Computed values

| compound | space group | system | theory | remark | result |
|---|---|---|---|---|---|
| LaAuAs | P63/mmc | (11-20) surface, 8.8 Å film | vdW-DF | doubtful: it includes the strain energy of another functional's geometry | surface energy 0.64 J/m² |
| orthorhombic AuSn4Sb3 | Pmn2_1, no. 31 | In dopant on a Sn site (InSn) (site 1 of 3), 1 in every 16 substituted | HSE06 | - | density of states within about 0.4 eV of the Fermi level 0.183 states/eV per atom |